Task: estimate the MACE-MPA-0 (machine-learned potential) result for RuRh2In (space group Fm-3m).
Answer: lowest ω_opt(Γ) (< 0 if imaginary) 68.52 cm-1

Q: What does DFT (PBEsol) give for CdIn2GeSbAs3 (space group Cm) (under uniaxial strain of -0.75% in the [010] direction)?
A: The lowest ω_opt(Γ) (< 0 if imaginary) is 40.11 cm-1.

Task: estimate the DFT (r2SCAN) result for NbNi2 (space group Cmcm) (under biaxial strain of -0.8% in the (001) plane).
Answer: lowest ω_opt(Γ) (< 0 if imaginary) 58.92 cm-1

Task: estimate the DFT (PBEsol) result for BaLaCu2Ge2 (space group P4mm).
Answer: lowest ω_opt(Γ) (< 0 if imaginary) 61.72 cm-1, phonon-limited basal-plane resistivity at 300 K 37.63 micro-ohm cm, phonon-limited electrical resistivity ρc at 300 K 307.1 micro-ohm cm, electron-phonon coupling constant λ 0.341 and mean free path le of conduction electrons at 300 K 5.785 nm

Task: estimate the DFT (PBEsol) result for ordered TaAs0.5P0.5 (space group Pmc2_1).
Answer: lowest ω_opt(Γ) (< 0 if imaginary) 100.5 cm-1, electron-phonon coupling constant λ 0.245 and mean free path le of conduction electrons at 300 K 7.698 nm

Task: estimate the HSE06+D3(BJ) result for InSbS3 (space group C2/m).
Answer: lowest ω_opt(Γ) (< 0 if imaginary) -27.57 cm-1

Task: estimate the DFT (PBEsol) result for ordered RbTa0.5Nb0.5O3 (space group Imm2) (in the K2TaNbO6 lattice).
Answer: lowest ω_opt(Γ) (< 0 if imaginary) 17.52 cm-1, ε∞ (isotropic average) 5.825 and n∞ (orientational average) 2.413

Q: What does HSE03 give for W2AuPd3 (space group Pmm2)?
A: The lowest ω_opt(Γ) (< 0 if imaginary) is 71.00 cm-1.

Task: estimate the AM05 result for Sc2CdIn (space group Fm-3m).
Answer: lowest ω_opt(Γ) (< 0 if imaginary) 114.6 cm-1

Task: estimate the DFT (PBEsol) result for SiC (silicon carbide) (space group Imm2) (P = 15 GPa).
Answer: lowest ω_opt(Γ) (< 0 if imaginary) 218.9 cm-1, directionally averaged lattice thermal conductivity κL at 300 K 260.0 W/m-K and directionally averaged lattice thermal conductivity at 300 K without isotope scattering 283.3 W/m-K
Measurements on SiC (phase not stated) at ambient pressure find a thermal conductivity of 5 W/(cm K) (approximate value).

Task: estimate the hybrid DFT (HSE06) result for Sn2Si2CGe3 (space group Amm2) (P = 4 GPa).
Answer: lowest ω_opt(Γ) (< 0 if imaginary) 43.19 cm-1

Q: What does hybrid DFT (HSE06) give for Zr3In (space group P6_3/mmc)?
A: The lowest ω_opt(Γ) (< 0 if imaginary) is 100.2 cm-1.

Q: What does DFT (r2SCAN) give for CdPbO3 (space group R-3)?
A: The lowest ω_opt(Γ) (< 0 if imaginary) is 90.16 cm-1.

Q: What does DFT (PBEsol) give for V2GaC (space group P63/mmc) (+3.6% uniaxial strain along [11-20], other dimensions held)?
A: The lowest ω_opt(Γ) (< 0 if imaginary) is 93.90 cm-1.

Q: What does r²SCAN+D3(BJ)-ATM give for Na3HF2 (space group Immm)?
A: The lowest ω_opt(Γ) (< 0 if imaginary) is 161.4 cm-1, the ε∞ (isotropic average) is 2.092 and the n∞ (orientational average) is 1.446.

Task: estimate the HISS result for beta-zirconium monosilicide ((010) biaxial strain, ε∥ = +3%, ε⊥ = 0).
Answer: lowest ω_opt(Γ) (< 0 if imaginary) 140.2 cm-1